We ran transition-state theory with Eckart tunneling on PW6B95-D3(BJ)//ωB97X-D3(BJ) on the gas-phase protolysis TaHF4 + H2 → TaH2F3 + HF (remark: the same calculation in ωB97M-V missed its lab check on rates) and found that its log10 of the rate constant in cm³ molecule⁻¹ s⁻¹ (100 °C, high-pressure limit) is -34.8, its log10 of the rate constant in cm³ molecule⁻¹ s⁻¹ (200 °C, high-pressure limit) is -30.0, its log10 of the rate constant in cm³ molecule⁻¹ s⁻¹ (300 °C, high-pressure limit) is -26.8 and its log10 of the rate constant in cm³ molecule⁻¹ s⁻¹ (400 °C, high-pressure limit) is -24.6.

We ran r²SCAN on the complex formed by carbon on the oxygen site and titanium on the zirconium site in monoclinic zirconium(IV) oxide (space group No. 14) (charge -2, on the O site with 4 Zr at 2.15 to 2.27 Å, atom: O with 2 Zr at 2.01 to 2.09 Å and 1 Ti at 2.30 Å, 2.3 Å from the defect) and found that its Bader charge of O (ground state) is -1.28 e and its change in the Bader charge of O (from the perfect crystal) is 0.02 e.

We ran r²SCAN on Ta on Hf's site next to interstitial H in HfZrO4 (space group Pc) (an ordered alloy, in its lowest form at each charge) (remark: not checked against measurements) and found that its relaxation volume (charge -1, Fermi level at the valence band top) is 2.2 Å³ and its relaxation volume (charge -1, Fermi level at the conduction band bottom) is 0.1 Å³.

We ran r2SCAN+rVV10 on layer-ordered wurtzite AlN with all dopants in every second basal plane (Mg on 25% and Zr on 25% of all cation sites) (variable-cell relaxation to zero stress, Al24Mg12Zr12N48 supercell) and found that its mean Born effective charge of Mg (perpendicular to c) is 1.89 e, its mean Born effective charge of Mg (along c) is 1.97 e, its mean Born effective charge of Al (perpendicular to c) is 2.61 e, its mean Born effective charge of Al (along c) is 2.84 e, its mean Born effective charge of Zr (perpendicular to c) is 3.99 e and its mean Born effective charge of Zr (along c) is 3.93 e.

We ran rev-vdW-DF2 with HSE06 band edges on tin on the gallium site in luzonite-type Ga3AlAs4 (ordered alloy, chemical potentials referenced to the elemental phases) (remark: not checked against measurements) and found that its formation energy with Fermi level in mid gap is 1.01 eV and its most stable charge with Fermi level in mid gap is 1 e.

When the reaction Ir(CH2CHCH2)3* → Ir(CH2CHCH2)2(CH2CHCH)* + H* on Ir(111) precovered with 7.4 O per nm² (1.61 nm² cell) is calculated with harmonic transition-state theory on r2SCAN+rVV10//rev-vdW-DF2 (remark: the same calculation in rev-vdW-DF2 missed its lab check on clean surfaces' barriers; the barrier may be too low, as DFT didn't follow the whole path; may be too fast, as any rise to the separated fragments isn't counted), the log10 of the forward rate constant in s⁻¹ (200 °C) is 5.2, the log10 of the forward rate constant in s⁻¹ (300 °C) is 6.6 and the log10 of the forward rate constant in s⁻¹ (400 °C) is 7.6.

We ran DD-PBE0 + transition-state theory with r2SCAN prefactors on interstitial O in amorphous In-Ga oxide (In:Ga = 1:1) (mean over sites) (remark: a learned potential made the glass; not checked against measurements; it may sooner change its charge at some sites; a lower hop is often missed) and found that its log10 of the lowest-barrier hop's rate per second (charge -2, the spare oxide ion moves on, at 100 °C) is 1.4, its log10 of the lowest-barrier hop's rate per second (charge -2, the spare oxide ion moves on, at 250 °C) is 4.8 and its log10 of the lowest-barrier hop's rate per second (charge -2, the spare oxide ion moves on, at 400 °C) is 6.7.

We ran LAK on r2SCAN geometries on a Zn atom (bonded to 4 O; 3.55 Å from the defect) at an O vacancy (charge 0; the missing O was bonded to 3 In; nearest metals In at 1.8 Å, In at 1.9 Å, In at 2.2 Å, Zn at 3.4 Å and Zn at 3.5 Å) in In-Zn-O in the amorphous phase (In:Zn at. ratio 5:1) (remark: such values missed their lab check; a learned potential made the glass; it may ionize in a larger cell; includes a lasting rearrangement of the glass) and found that its quadrupole coupling C_Q of ⁶⁷Zn is 38.4 MHz.